First-principles data

1. clean copper (111) surface, ordered monolayer of the sulfonic acid C12H26O3S (R-SO3H → RSO3* + ½ H2, R = dodecyl), Γ = 3.64 molecules nm⁻², 1/cell: rev-vdW-DF2 (remark: this kind of calculation missed its lab check; such tilts were far too large) inclination of the molecular tails to the surface normal 52 deg
2. clean molybdenum (110) surface, ordered monolayer of the carboxylic acid C11H5F17O2 (R-COOH → RCOO* + ½ H2, R = 1H,1H,2H,2H-perfluorodecyl), Γ = 3.58 molecules nm⁻², 1/cell: rev-vdW-DF2 (remark: this kind of calculation missed its lab check; such tilts were far too large; a carboxylate has bent over, and binds through its carbon too) inclination of the molecular tails to the surface normal 25 deg
3. adsorbate-free monoclinic HfO2(-111) surface, ordered monolayer of the sulfonic acid C8H18O3S (R-SO3H → RSO3* + H*, R = octyl, H* on a surface anion), Γ = 2.29 molecules nm⁻², 1/cell: rev-vdW-DF2 (remark: this kind of calculation missed its lab check; such tilts were far too large) inclination of the molecular tails to the surface normal 68 deg